Calculated properties

GaAlCu₂O₄ (space group Imm2) by hybrid DFT (HSE06) (remark: doubtful: it includes the strain energy of another functional's geometry) → ΔE_mix vs. P63/mmc CuAlO₂ and P63/mmc CuGaO₂ 8.250 meV atom⁻¹